Calculated properties

1. surface reaction SiH3CH3* → CH3* + SiH3* over Si-terminated C54-phase TiSi2(111) pre-covered by 5.9 I atoms per square nanometre, 1.36 nm² cell: rev-vdW-DF2 (remark: the layer has a lower arrangement that the search missed; DFT didn't follow the whole path) C–Si distance in the transition state, breaking bond 2.19 Å, transition-state imaginary-mode wavenumber with immobile slab atoms, sign dropped 167 1/cm, net charge on the adsorbate at the saddle point (Bader partitioning) -0.66 e, ZPE correction to the forward barrier -0.05 eV